DFT results

| Formula | Theory | Grafting energy [eV per site] |
|---|---|---|
| ⅓ As + ⅓ CN + ⅓ P on Ge(111) | PBEsol | 0.278 |